Calculated properties

ordered WS1.5Te0.5, Bi_W defect (next to 5 S and 1 Te) in a sheet, substituted fraction x = 1/12 by r2SCAN meta-GGA (remark: doubtful) -> E_vac − E_CBM 5.37 eV
KPdH (Cmcm), (100) face, 13.6 Å thick layer by vdW-DF2 -> E_vac − E_CBM 3.22 eV
At2Br (C2), nanosheet, layer count 1 by rVV10 -> E_vac − E_CBM 4.96 eV
In2AlBSb4 (Cm), (010) face, 4.3 Å thick layer by DFT (PBEsol) -> E_vac − E_CBM 3.98 eV